Calculated properties

We ran HSE06+D3(BJ) on AsBaRu (space group P4/nmm) and found that its density of electronic states g(E) within roughly 0.2 eV on either side of the Fermi level is 0.585 states/eV per atom, its Hill shear modulus is 23.15 GPa, its E_VRH is 57.25 GPa, its elastic stiffness coefficient c11 is 134.3 GPa, its elastic stiffness coefficient c12 is 32.55 GPa and its elastic stiffness coefficient c13 is 15.99 GPa.

We ran HSE06+D3(BJ) on Mo2NbS3Se3 (space group P3m1) and found that its calculated bandgap energy is 0.0 eV.

We ran HSE06 on Pb2GeSi (space group R3m) and found that its density of electronic states g(E) within roughly 0.2 eV on either side of the Fermi level is 0.160 states/eV per atom.

We ran r²SCAN on HfSe6Ti2 (space group C2/m) (-0.8% biaxial strain in the (001) plane) and found that its a is 12.53 Å, its lattice constant b is 4.851 Å, its c-axis lattice parameter is 8.323 Å, its crystallographic density D_x is 5.722 g/cm³, its average distance from each atom to its closest neighbor is 2.540 Å and its minimum first-shell coordination distance d_min of Ti is 2.524 Å.